Within RPBE//rev-vdW-DF2, NH3 adsorbed on Mo(321) (remark: the same calculation in rev-vdW-DF2 missed its lab check) is found to have a ΔE$_{ads}$ (negative for stable adsorption) of -0.76 eV.
AlMe3 adsorbed on AlN(10-10), with one F on each top Al and one H on each top N (coverage 1.08 × 10¹⁴ cm⁻², molecular state) was studied in RPBE-D3//r2SCAN+rVV10 (remark: not checked against measurements; counts from the monomer, though the vapour can be largely dimers), where its binding energy to the surface (negative if bound) equals -0.73 eV.
Within vdW-DF2, adsorbed SiH$_{3}$(NiPr$_{2}$) on bare Ni(111) (coverage 1.20 × 10¹⁴ cm⁻², molecular state) (remark: the same calculation in r2SCAN+rVV10 missed its lab check; at best metastable, as a reacted form is lower in r2SCAN+rVV10) is found to have a binding energy to the surface (negative if bound) of -0.58 eV.
CH$_{3}$OH on Al/Sc-terminated Al$_{3}$Sc(111) was studied in r2SCAN+rVV10//rev-vdW-DF2 (remark: the same calculation in rev-vdW-DF2 missed its lab check), where its ΔE$_{ads}$ (negative for stable adsorption) equals -0.98 eV and its formation energy referenced to gas-phase CH$_{4}$, H$_{2}$O and H$_{2}$ equals 0.30 eV.